Computed values

Q: What does r2SCAN meta-GGA give for a neutral V_Sn center in Ge1 Se8 Si2 Sn1 (C2) (periodic cell with 48 atoms)?
A: The computed E_gap (HOMO-LUMO) is 0.680 eV.

Task: estimate the r2SCANh result for a Cu_Ca center in orthorhombic calcium titanate (Pnma) (1 out of 8).
Answer: computed E_gap (HOMO-LUMO) 2.483 eV, net spin magnetisation per cell 1 μ_B and maximum local spin moment 0.726 μ_B

Q: What does GGA-PBEsol give for a P_Te center (site 2 of 3) in Cd1 Hg1 Se1 Te1 (P1) (1 out of 9)?
A: The computed E_gap (HOMO-LUMO) is 0.000 eV.

Q: What does GAM give for Ca1 Co2 P2 (P3221) (remark: doubtful: the k-points may have missed a band edge, or a crossing of bands)?
A: The computed E_gap (HOMO-LUMO) is 0.053 eV.

Q: What does HSE06 hybrid DFT give for a Zr_W center in hexagonal tungsten disilicide (11.1% Zr doping)?
A: The computed E_gap (HOMO-LUMO) is 0.035 eV.

Task: estimate the GGA-PBEsol result for Hf1 S3 Se7 Sn4 (P3m1).
Answer: computed E_gap (HOMO-LUMO) 0.071 eV

Q: What does revM06 give for a S_Br center (2-fold site) in Br6 Na1 Rb2 Sc1 (I4/m) (1 out of 30)?
A: The computed E_gap (HOMO-LUMO) is 3.339 eV, the net spin magnetisation per cell is 1 μ_B and the maximum local spin moment is 0.509 μ_B.

Task: estimate the HSE06 hybrid DFT result for K substituting for Rb in Rb2RhF6 (P-3m1) (1 in 6).
Answer: computed E_gap (HOMO-LUMO) 2.254 eV, net spin magnetisation per cell 3 μ_B and maximum local spin moment 0.690 μ_B

Q: What does r2SCAN meta-GGA give for wurtzite indium nitride (P63mc)?
A: The computed E_gap (HOMO-LUMO) is 0.065 eV.

Task: estimate the HSE06 hybrid DFT result for a N_O center (site 1 of 9) in O9 S2 U1 (P-1) (1 out of 18).
Answer: computed E_gap (HOMO-LUMO) 2.641 eV, net spin magnetisation per cell 1 μ_B and maximum local spin moment 0.455 μ_B

Q: What does HSE06 hybrid DFT give for Hf substituting for Zr in Zr4CoAg (P4/mcc) (1 in 16)?
A: The computed E_gap (HOMO-LUMO) is 0.000 eV.

Q: What does r2SCAN meta-GGA give for As2 Ga1 In5 Sb4 (P1)?
A: The computed E_gap (HOMO-LUMO) is 0.000 eV.

Task: estimate the HSE06 hybrid DFT result for an As_N center (site 6 of 7) in Ga2 In2 N7 Sc3 (R3m) (14.3% As doping).
Answer: computed E_gap (HOMO-LUMO) 0.000 eV

Q: What does r2SCAN meta-GGA give for ordered InP0.375Sb0.625 (R3m)?
A: The computed E_gap (HOMO-LUMO) is 0.000 eV.

Q: What does DFT-LDA give for an Ag_Sn center (site 1 of 2) in tin disulfide (SnS2) (R-3m) (1 out of 12) (remark: doubtful)?
A: The computed E_gap (HOMO-LUMO) is 0.000 eV.

Task: estimate the HSE06 hybrid DFT result for Cl substituting for O in Na2Ba2UO2S4 (P-1) (1 in 6).
Answer: computed E_gap (HOMO-LUMO) 2.530 eV, net spin magnetisation per cell 1 μ_B and maximum local spin moment 1.165 μ_B

Task: estimate the r2SCAN meta-GGA result for alpha-copper indium diselenide.
Answer: computed E_gap (HOMO-LUMO) 0.037 eV

Q: What does DFT-LDA give for an Ag_Si center in ε-cobalt monosilicide (6.25% Ag doping) (remark: doubtful: the moment doesn't fit the electron count, so bands are partly filled on this k-mesh)?
A: The computed E_gap (HOMO-LUMO) is 0.000 eV.

Q: What does rev-vdW-DF2 give for Ga substituting for As (6-fold site) in alpha-As2Te3 (C2/m) (1 in 12)?
A: The computed E_gap (HOMO-LUMO) is 0.083 eV.

Task: estimate the HSE06 hybrid DFT result for a neutral Cd-on-Ge antisite in Ag2CdGeTe4 (I-4) (32-atom cell).
Answer: computed E_gap (HOMO-LUMO) 0.000 eV

Q: What does vdW-DF3-opt1 give for a neutral Cu_i center in Pb4 S5 Sn1 (C2/m) (periodic cell with 30 atoms)?
A: The computed E_gap (HOMO-LUMO) is 0.000 eV.

Task: estimate the HSE06 hybrid DFT result for a neutral Ag interstitial in Ag3VS3Se (R3m) (32-atom cell).
Answer: computed E_gap (HOMO-LUMO) 1.370 eV, net spin magnetisation per cell 1 μ_B and maximum local spin moment 0.987 μ_B

Q: What does HSE06 hybrid DFT give for a neutral V_As center (site 4 of 5) in ordered InP0.375As0.625 (P3m1) (periodic cell with 48 atoms)?
A: The computed E_gap (HOMO-LUMO) is 0.000 eV and the maximum local spin moment is 0.091 μ_B.

Q: What does PBEsol+D3 give for an Al_Zn center in zinc nitride (Zn3N2) (Ia-3) (1 out of 24)?
A: The computed E_gap (HOMO-LUMO) is 0.000 eV.

Q: What does RS-DDH give for a neutral Cd interstitial in BaCdOSe (P63mc) (32-atom cell)?
A: The computed E_gap (HOMO-LUMO) is 1.469 eV.

Task: estimate the HISS result for an In_Pb center in Ba1 Hf2 O6 Pb1 (Amm2) (1 out of 4).
Answer: computed E_gap (HOMO-LUMO) 2.110 eV, net spin magnetisation per cell 1 μ_B and maximum local spin moment 0.240 μ_B

Q: What does GGA-PBEsol give for a neutral Sn_i center in Ge8 Si1 Sn3 (Cm) (periodic cell with 36 atoms)?
A: The computed E_gap (HOMO-LUMO) is 0.000 eV.

Q: What does HSE06 hybrid DFT give for In6NP5 (P3m1)?
A: The computed E_gap (HOMO-LUMO) is 0.033 eV.

Q: What does GGA-PBEsol give for a Pb_In center in Al1 As4 Ga2 In1 (Pmm2) (1 out of 4)?
A: The computed E_gap (HOMO-LUMO) is 0.000 eV.

Q: What does GGA-PBEsol give for Sb substituting for Se (site 1 of 3) in Pb6S2Se3Te (P3m1) (1 in 12)?
A: The computed E_gap (HOMO-LUMO) is 0.000 eV and the computed largest energy gap near the Fermi level is 0.243 eV.

Q: What does r2SCAN+rVV10 give for Pb5SnS5Te (P3m1)?
A: The computed E_gap (HOMO-LUMO) is 0.194 eV.

Q: What does r2SCAN meta-GGA give for Ge substituting for N (6-fold site) in ZnHfN2 (P3m1) (1 in 18) (remark: doubtful)?
A: The computed E_gap (HOMO-LUMO) is 0.397 eV.